## copper [No. 225], Mo_Cu-C_i pair, 108-site supercell, 4.09 Å apart, sharing 1 host neighbour, C beside 6 Cu
RPBE on rescaled r2SCAN geometries results
remark: not checked against measurements
E_bind (> 0 attractive, < 0 repulsive): 0.051 eV